Simulation summary

Task: estimate the PET-OMat-S (machine-learned potential) result for the Zn₂CdMgTe₄(11-20) surface in R3m (11.0 Å thin film).
Answer: surface energy γ 0.22 J m⁻²